Simulation summary

Task: estimate the RPBE//rev-vdW-DF2 result for CHCHCHC(C)C adsorbed on Ni/Si-terminated NiSi(111) (remark: the same calculation in rev-vdW-DF2 missed its lab check).
Answer: energy of formation from CH4(g) and H2(g) 10.28 eV

Q: What does r2SCAN meta-GGA give for a vacancy of Ta in amorphous TaC (mean over sites) (remark: not checked against measurements; a learned potential made the glass; sites were chosen for an easy hop of the host's atom)?
A: The E_f (vs. bulk Ta) is 3.23 eV.

Q: What does RPBE//rev-vdW-DF2 give for CHCHC on the Si-terminated (10-12) surface of TaSi2 (remark: the same calculation in rev-vdW-DF2 missed its lab check; the surface itself rearranges)?
A: The energy of formation from CH4(g) and H2(g) is 3.65 eV.

Q: What does HSE06 hybrid DFT give for O-site vacancy in a low-density amorphous InGaZnO4 model (4.75 g/cm³) (mean over 3 sites with 3 In around the O site, Fermi level at the conduction band minimum, against ½O2) (remark: a learned potential made the glass; not checked against measurements)?
A: The formation energy in charge state +2 is 4.12 eV.

Task: estimate the optB88-vdW//rev-vdW-DF2 result for Sc(acac)2 adsorbed on Al/Sc-terminated Al3Sc(111) (acac: acetylacetonate) (remark: the same calculation in rev-vdW-DF2 missed its lab check).
Answer: formation energy ΔEf with respect to solid scandium and gaseous CH4, H2O and H2 3.72 eV

Q: What does RPBE//rev-vdW-DF2 give for Ir(cyclo[CH2CHCHCHCHCH])* on Ir(211) (remark: the same calculation in rev-vdW-DF2 missed its lab check)?
A: The ΔEf (vs. Ir(s), CH4(g), H2(g)) is 6.05 eV.

Q: What does optB88-vdW//rev-vdW-DF2 give for Al(CH3CH(CH2)CH3)F adsorbed on Al-terminated Al3Ta(110) (remark: the same calculation in rev-vdW-DF2 missed its lab check)?
A: The formation energy ΔEf with respect to solid aluminum and gaseous CH4, HF and H2 is -0.17 eV.

Q: What does HSE06 (relaxed in HSE06) give for substitutional F at the O site in a-InGaZnO with In:Ga:Zn = 4:2:3 (mean across sites, EF at CBM, reservoirs ½F2 and ½O2) (remark: a learned potential made the glass; not checked against measurements)?
A: The formation energy in charge state +1 is -0.95 eV.